First-principles data

* monoclinic zirconia (space group No. 14), defect pair of Ti on the Zr site and Ge on the Zr site, charge +1, spin 1/2, about C1 symmetry, nucleus: Zr with 7 O at 2.02 to 2.32 Å, 2.23 Å from the atom with the most spin: DD-PBE0 on HSE06 geometries (remark: a lower, rearranged state exists; the isotropic part lacks core polarization) axial hyperfine parameter b of ⁹¹Zr (defined by A∥ = a + 2b) -0.74 MHz